Computed values

We ran r²SCAN+rVV10 on a surface Si atom (bonded to 3 O, and to F of the adsorbate; 1.2 Å below the adsorbate-free surface's top heavy atom; one of 2 alike) beside reacted NF3 (split into FNO (with O from the slab, with no bond to the surface) and 2 × F (on Si)) on a-SiO2 with OH coverage of 4.1 nm⁻² (surface concentration Γ = 0.69 nm⁻²) (remark: one small patch, and a learned potential made the glass; the surface is metastable, as it has a lower form; other products may be lower) and found that its min. Si-O bond distance is 1.59 Å, its length of the longest silicon–oxygen bond is 1.62 Å and its silicon–fluorine bond distance to the adsorbate is 1.58 Å.